{"compound": "an interstitial O2 molecule in amorphous InGaZnO4 of low density (5.53 g/cm³)", "system": "at a site beside a void where it rests at charge 0 as a triplet O2 molecule, with O bonded to no metal, and O bonded to no metal", "method": "r2SCAN", "remark": "a learned potential made the glass; not checked against measurements, and a related check on crystals missed; one site in one model; includes a lasting rearrangement of the glass", "(2-/0) transition level below the conduction band [eV]": 0.54, "(1-/0) acceptor level below the conduction band [eV]": 0.85, "(2-/1-) double acceptor level below the conduction band [eV]": 0.23}